low-density amorphous structure of InGaZnO4 at 5.53 grams per cubic centimetre, O atom (bonded to 1 In, 1 Ga and 1 Zn at 1.94 to 2.19 Å), defect-free quenched configuration #2 by DFT (r2SCAN) (remark: such values missed their lab check; a learned potential made the glass) → C_Q(¹⁷O) -3.67 MHz, electric field gradient asymmetry parameter 0.80
amorphous oxide with a metal composition of In:Ga:Zn = 3:1:1, O atom (bonded to 2 In and 1 Ga; 2.74 Å from the defect) at an O vacancy holding one H (charge +1; as H on metal; the missing O was bonded to 3 In and 1 Ga; nearest metals Ga at 2.0 Å, In at 2.3 Å, In at 2.4 Å, In at 2.5 Å and In at 2.9 Å) by HSE06 on r2SCAN geometries (remark: such values missed their lab check; a learned potential made the glass) → C_Q(¹⁷O) 3.87 MHz
amorphous oxide with a metal composition of In:Ga:Zn = 5:1:6, O atom (bonded to 1 In and 3 Zn; 2.68 Å from the defect) at an O vacancy holding two H (charge +2; as one H on metal and a hydroxyl; the missing O was bonded to 1 In and 3 Zn; nearest metals Zn at 1.8 Å, In at 2.0 Å, Zn at 2.4 Å, Zn at 2.4 Å and In at 3.6 Å) by LAK on r2SCAN geometries (remark: such values missed their lab check; a learned potential made the glass; includes a lasting rearrangement of the glass) → C_Q(¹⁷O) 2.18 MHz
amorphous In-Ga-Zn oxide (In:Ga:Zn = 4:2:3), O atom (bonded to 2 In and 2 Zn; 2.59 Å from the defect) at interstitial H (charge -1; as H on metal; nearest metals Zn at 1.6 Å, Zn at 2.0 Å, Ga at 2.5 Å, In at 3.2 Å and In at 3.2 Å) by LAK on r2SCAN geometries (remark: such values missed their lab check; a learned potential made the glass; usually not the lowest form at this charge; the sign means little, as η is near 1) → C_Q(¹⁷O) -1.73 MHz
amorphous oxide with a metal composition of In:Ga:Zn = 1:1:4, O atom (bonded to 2 Ga and 1 Zn; 3.82 Å from the defect) at interstitial H (charge +1; as a hydroxyl; nearest metals Zn at 2.5 Å, In at 2.6 Å, Ga at 2.7 Å, In at 2.8 Å and Zn at 2.9 Å) by HSE06 on r2SCAN geometries (remark: such values missed their lab check; a learned potential made the glass) → C_Q(¹⁷O) -4.69 MHz
In2O3 in the amorphous state, O atom (bonded to 3 In; 2.65 Å from the defect) at an O vacancy (charge 0; the missing O was bonded to 3 In; nearest metals In at 1.9 Å, In at 2.4 Å, In at 3.1 Å, In at 3.7 Å and In at 3.8 Å) by LAK on r2SCAN geometries (remark: such values missed their lab check; a learned potential made the glass; the structure isn't a minimum in HSE06; it may ionize in a larger cell; includes a lasting rearrangement of the glass) → C_Q(¹⁷O) 3.23 MHz
amorphous In-Ga-Zn oxide (In:Ga:Zn = 3:1:2), O atom (bonded to 2 In and 2 Zn at 1.95 to 2.21 Å), defect-free, quenched sample 6 by LAK on r2SCAN geometries (remark: such values missed their lab check; a learned potential made the glass) → C_Q(¹⁷O) 1.40 MHz
amorphous oxide with a metal composition of In:Ga:Zn = 2:2:1, O atom (bonded to 3 In and 1 Zn at 1.99 to 2.25 Å), defect-free quenched configuration #5 by LAK on r2SCAN geometries (remark: such values missed their lab check; a learned potential made the glass) → C_Q(¹⁷O) 2.49 MHz
Ga2O3 in the amorphous state, O atom (bonded to 3 Ga; 3.48 Å from the defect) at an O vacancy holding one H (charge -1; as H on metal; the missing O was bonded to 3 Ga; nearest metals Ga at 1.3 Å, Ga at 1.8 Å, Ga at 2.5 Å, Ga at 3.0 Å and Ga at 3.1 Å) by LAK on r2SCAN geometries (remark: such values missed their lab check; a learned potential made the glass; metals trap two of the electrons, and in HSE06 such forms are almost never as stable as charge +1) → C_Q(¹⁷O) 5.65 MHz
amorphous In-Ga-O with In:Ga = 3:1, O atom (bonded to 4 In; 3.55 Å from the defect) at interstitial H (charge +1; as a hydroxyl; nearest metals Ga at 2.4 Å, In at 2.5 Å, Ga at 2.5 Å, In at 2.6 Å and In at 3.3 Å) by HSE06 on r2SCAN geometries (remark: such values missed their lab check; a learned potential made the glass) → C_Q(¹⁷O) 2.92 MHz
amorphous Ga-Zn-O with Ga:Zn = 1:1, O atom (bonded to 3 Ga; 2.84 Å from the defect) at interstitial H (charge -1; as H on metal; nearest metals Ga at 1.6 Å, Zn at 2.4 Å, Ga at 3.0 Å, Ga at 3.2 Å and Zn at 3.3 Å) by DFT (r2SCAN) (remark: such values missed their lab check; a learned potential made the glass; usually not the lowest form at this charge) → C_Q(¹⁷O) -2.05 MHz, electric field gradient asymmetry parameter 0.47
amorphous oxide with a metal composition of In:Ga:Zn = 2:1:2, O atom (bonded to 2 In, 1 Ga and 1 Zn at 1.84 to 2.33 Å), defect-free quenched configuration #2 by HSE06 on r2SCAN geometries (remark: such values missed their lab check; a learned potential made the glass; the sign means little, as η is near 1) → C_Q(¹⁷O) 3.77 MHz